Computed values

With r²SCAN+rVV10 shifted to the HSE06 gap, we obtain for C8H12Br2N5ORe (P-1) an index of refraction at 589 nm along a principal axis tilted 21° from b of 1.83, a refractive index at 589 nm in a direction 37° from the a axis of 1.95 and a n at 589 nm along the indicatrix axis 24° from the crystallographic c axis of 2.05.
With DFT-r2SCAN, we obtain for Sc4ZrPd5 (P4/mmm) a K0 of 125 GPa.
Calculations on Ti₂VO₂(PO₄)₂ (P2₁/c, No. 14) with r²SCAN+U yield a mean Bader basin volume V_Bader of Ti of 7.1 Å3, a mean Bader basin volume V_Bader of V of 9.9 Å3, a mean Bader basin volume V_Bader of P of 2.7 Å3 and a mean Bader basin volume V_Bader of O of 14.6 Å3.
With DFT-r2SCAN, we obtain for Mn₅Pd₆Ge (C2/m, No. 12) a density of states at the Fermi level of 0.31 per eV per atom.
Calculations on AgCuAs2O6 (C2/c) with DFT-r2SCAN yield an Ag 4d orbital occupancy per atom of 9.9, an occupied Ag 4d band centre relative to the VBM of -2.35 eV, a Cu 3d orbital occupancy per atom of 9.7, an occupied Cu 3d band centre relative to the VBM of -0.50 eV, an As 4s orbital occupancy per atom of 0.6 and an occupied As 4s band centre relative to the VBM of -11.35 eV.
Calculations on Mg₂Rh₅Si₃ (Cmc2₁, No. 36) with DFT-r2SCAN yield a mean net atomic charge of Mg from Bader analysis of 1.64 e, a mean net atomic charge of Rh from Bader analysis of -1.05 e and a mean net atomic charge of Si from Bader analysis of 0.67 e.
Calculations on Ca₃Zn₃Ga₂ (Cmcm, No. 63) with DFT-r2SCAN yield a modulus of elasticity in shear of 29.4 GPa, a Young's modulus E of 73.2 GPa, a Poisson ratio of 0.24, a mass per unit volume of 4.28 g/cm3, a bulk modulus of 47.6 GPa and an A^U of 0.17.
With r²SCAN+U shifted to the HSE06 gap, we obtain for cerium arsenate (I4₁/amd, No. 141) a long-wavelength index of refraction of 1.78, an electronic part of the relative permittivity (εel) of 3.18, an index of refraction n for 589 nm light of 1.80, a long-wavelength birefringence of 0.072, a Δn at 589 nm of 0.075 and a constringence of 55. Experimentally, CeAsO4 (gasparite, monazite type, P21/c) has a refractive index of 1.92 (at 589 nm, greatest principal value, natural mineral).
Calculations on K₂La₂SnS₆ (C2/m, No. 12) with r²SCAN+rVV10 yield an average electron effective mass of 0.92 m_0.
Calculations on Gd₃CuO₆ (P1̄, No. 2) with DFT-r2SCAN yield a mean Bader basin volume V_Bader of Gd of 14.3 Å3, a mean Bader basin volume V_Bader of Cu of 10.8 Å3 and a mean Bader basin volume V_Bader of O of 13.3 Å3.
Calculations on Rb₂MoF₆ (P3̄m1, No. 164) with r²SCAN+U yield a net magnetic moment μ of 0.2 μB/atom.
Calculations on Zn₂Co₃O₈ (P6₃mc, No. 186) with r²SCAN+U yield a DOS effective mass md* of the conduction band of 19 m_0, a NC (300 K) of 2.1e+21 per cm³, a gap to the next-higher conduction band in the same spin channel of 0.00 eV, a hole effective mass of 9.7 m_0, a valence band DOS mass of 9.8 m_0 and a valence-band effective DOS at 300 K of 7.7e+20 per cm³.